First-principles data

At the LDA level, ZrTiC2 in R-3m shows an electronic density of states near the Fermi level (within about 0.2 eV) of 0.155 states/eV per atom and an avg. Fermi velocity vF of 5.434 10⁵ m/s.